[HSE06 ΔSCF on r²SCAN+rVV10 geometries] Si(100)-(2×1):H,OH with one of each on every dimer and all OH along the same edge of the row, surface O atom (bonded to H and Si, and to Hf of the adsorbate; 0.1 Å below the adsorbate-free surface's top heavy atom) beside intact adsorbed Hf(OMe)4, coverage = 0.85/nm2 (remark: its lab check passed, but had no case like this): O 1s BE (vs. E_vac of the adsorbate-free surface, one-point calibration to experiment) = 537.41 eV